Simulation summary

K3MgZn2Sb3O12 [C2] was studied in HSE06 hybrid DFT (remark: doubtful: it includes the strain energy of another functional's geometry), where its formation energy equals -1.58 eV/atom. Within r2SCAN meta-GGA, AlGaNa₂SSe₃ [P1] is found to have a mean electron effective mass of 0.27 m_e.